Simulation summary

With DFT-LDA, we obtain for LiCu2AgZrSe4 (space group P-42m) (remark: doubtful: it includes the strain energy of another functional's geometry) an energy relative to the composition-weighted average of LiAg3ZrSe4 and LiCu3ZrSe4 in their P-43m forms of -13.83 meV/atom.

With GGA-PBEsol, we obtain for CrNb4ZrC6 (space group P2/m) (remark: not the ground state) a cell parameter a of 5.426 Å, a unit-cell edge length b of 3.148 Å and a length of lattice vector c of 7.671 Å.

With HISS, we obtain for a (110) film of Pb3SnSe4 (about 12 Å thick ({100} on the underlying cubic axes)) a conduction band minimum below the vacuum level of 3.2 eV.

Calculations on CrB-type TaB with optB88-vdW yield a density of states N(E) averaged over approximately EF ± 0.4 eV of 0.214 states/eV per atom.